## freestanding (100)-oriented nonpolar Pbcn ZrO₂ thin film with a thickness of 6 cation layers, indexed on a 5.0 × 5.6 × 5.2 Å cell, in-plane lattice relaxed, with areas as cut, bare
r²SCAN+rVV10 results
remark: not checked against measurements; the Pbcn crystal isn't quite a minimum; the film left that phase as it relaxed, and what it became depends on the search; the k-mesh can miss a band edge
two-surface average ionization energy (IE): 7.55 eV
mean of the top- and bottom-surface EAs: 3.59 eV

## a free-standing (100) film of 6 cation layers cut from β (C2/m) Ga2O3, indexed on a 12.2 × 3.0 × 5.8 Å cell, 2×1 cell, bare, doped with 1 Si for Ga and 1 N for O per 35 Å² cell, dopants in the second cation layer
one-shot HSE06 on r²SCAN+rVV10 orbitals and geometries results
remark: not checked against measurements; the k-mesh can miss a band edge
ionization energy of the surface near the dopants: 7.29 eV
E_vac − E_VBM at the far surface: 7.97 eV
electron affinity of the surface near the dopants: 3.69 eV
electron affinity Eea of the film face away from the dopants: 4.37 eV
calculated bandgap energy (counting any surface states): 3.60 eV

## T-phase (P42/nmc) ZrO₂ (101) film with 6 layers of metal ions and vacuum on both sides, indexed on a 3.6 × 3.6 × 5.2 Å cell, with 2 H2O taken up on each face, doped with 1 Ti for Zr per 45 Å² cell, dopants in the second cation layer
r²SCAN+rVV10 results
remark: not checked against measurements; sensitive to the arrangement of H; the k-mesh can miss a band edge
ionization energy of the surface near the dopants: 6.81 eV
E_vac − E_VBM at the far surface: 6.64 eV
electron affinity of the surface near the dopants: 3.19 eV
electron affinity Eea of the film face away from the dopants: 3.02 eV
calculated bandgap energy (counting any surface states): 3.62 eV

## a free-standing (001) film of 6 cation layers cut from monoclinic (P21/c) ZrO2, 2×1 cell, bare, doped with 1 Sr for Zr and 1 O vacancy per 54 Å² cell, dopants in the outermost cation layer
one-shot HSE06 on r²SCAN+rVV10 orbitals and geometries results
remark: not checked against measurements; the k-mesh can miss a band edge
ionization energy of the surface near the dopants: 6.97 eV
E_vac − E_VBM at the far surface: 8.76 eV
electron affinity of the surface near the dopants: 2.03 eV
electron affinity Eea of the film face away from the dopants: 3.82 eV
calculated bandgap energy (counting any surface states): 4.95 eV

## free-standing (0001) film of hexagonal La₂O₃, space group P-3m1, 6 cation layers thick, indexed on a 3.9 × 3.9 × 6.1 Å cell, 2×2 cell, bare, doped with 2 N for O and 1 O vacancy per 53 Å² cell, dopants in the second cation layer
one-shot HSE06 on r²SCAN+rVV10 orbitals and geometries results
remark: not checked against measurements; the k-mesh can miss a band edge
ionization energy of the surface near the dopants: 4.38 eV
E_vac − E_VBM at the far surface: 4.85 eV
electron affinity of the surface near the dopants: 1.60 eV
electron affinity Eea of the film face away from the dopants: 2.07 eV
calculated bandgap energy (counting any surface states): 2.78 eV

## free-standing rutile (P42/mnm) SnO₂(110) slab with 6 cation layers, 2×1 cell, bare, doped with 1 Zn for Sn and 1 O vacancy per 43 Å² cell, dopants in the middle layers
one-shot HSE06 on r²SCAN+rVV10 orbitals and geometries results
remark: not checked against measurements; the k-mesh can miss a band edge
two-surface average ionization energy (IE): 8.62 eV
mean of the top- and bottom-surface EAs: 6.39 eV
calculated bandgap energy (counting any surface states): 2.23 eV

## rhombohedral HfO₂ (111) slab model (space group R3, No. 146, 5 cation layers, no substrate), indexed on a 5.1 × 5.1 × 5.1 Å cell, with 4 H2O taken up on each face per 44 Å² cell, faces named by its polarization as cut
r²SCAN+rVV10 results
remark: not checked against measurements; the film left that phase as it relaxed, and what it became depends on the search; some molecules are loosely bound and turn easily; sensitive to the arrangement of H; the k-mesh can miss a band edge
ionization potential of the negatively polarized surface: 6.16 eV
E_vac − E_CBM at the positive polar face: 1.75 eV
EA (negative polar face): 1.01 eV

## unsupported (100) nanosheet comprising 6 cationic layers of antipolar Pbca-Hf₀.₅Zr₀.₅O₂, indexed on a 10.0 × 5.2 × 5.1 Å cell, Hf and Zr in alternate planes, with 1 NH3 taken up on each face per 27 Å² cell
one-shot HSE06 on r²SCAN+rVV10 orbitals and geometries results
remark: not checked against measurements; sensitive to the arrangement of H; the k-mesh can miss a band edge
two-surface average ionization energy (IE): 6.19 eV
mean of the top- and bottom-surface EAs: 0.72 eV
calculated bandgap energy (counting any surface states): 5.47 eV

## a free-standing (001) film of 6 cation layers cut from antipolar orthorhombic (Pbca) ZrO2, indexed on a 10.1 × 5.3 × 5.1 Å cell, bare, doped with 2 La for Zr and 1 O vacancy per 53 Å² cell, dopants in the middle layers
r²SCAN+rVV10 results
remark: not checked against measurements; the doped film is only metastable; the k-mesh can miss a band edge
ionisation potential referenced to the higher of the two faces' vacuum levels: 7.03 eV
lower of the two faces' vacuum levels minus the valence band edge energy: 6.54 eV
EA (higher-vacuum-level surface): 3.39 eV
electron affinity of the surface with the lower vacuum level: 2.90 eV
calculated bandgap energy (counting any surface states): 3.64 eV

## a free-standing (001) film of 6 cation layers cut from monoclinic (P21/c) Hf0.5Zr0.5O2, Hf and Zr in alternate planes, 2×1 cell, bare, doped with 1 Zn for Hf and 1 O vacancy per 53 Å² cell, dopants in the middle layers
one-shot HSE06 on r²SCAN+rVV10 orbitals and geometries results
remark: not checked against measurements; the k-mesh can miss a band edge
ionization energy of the face with the higher pre-doping vacuum level: 8.85 eV
IP at the lower-vacuum-level face (pre-doping): 8.11 eV
χ at the face whose vacuum level was higher before doping: 3.57 eV
electron affinity on the side that had the lower vacuum level in the undoped film: 2.83 eV
calculated bandgap energy (counting any surface states): 5.28 eV

## a free-standing (100) film of 6 cation layers cut from θ (C2/m) Al2O3, indexed on a 11.8 × 2.9 × 5.6 Å cell, 2×1 cell, with 1 × (O replaced by 2 Cl) on each face per 33 Å² cell
r²SCAN+rVV10 results
remark: the same calculation in HSE06 missed its lab check; the k-mesh can miss a band edge
depth of the bulk valence band maximum below the average of the two surface vacuum levels: 9.59 eV

## unsupported (1̄11) nanosheet comprising 6 cationic layers of m-Hf₀.₅Zr₀.₅O₂ (P21/c), Hf and Zr in alternate planes, bare, doped with 1 Y for Hf and 1 interstitial H per 44 Å² cell, dopants in the outermost cation layer
one-shot HSE06 on r²SCAN+rVV10 orbitals and geometries results
remark: not checked against measurements; the k-mesh can miss a band edge
ionization energy of the surface near the dopants: 6.64 eV
E_vac − E_VBM at the far surface: 7.58 eV
electron affinity of the surface near the dopants: 1.51 eV
electron affinity Eea of the film face away from the dopants: 2.45 eV
calculated bandgap energy (counting any surface states): 5.14 eV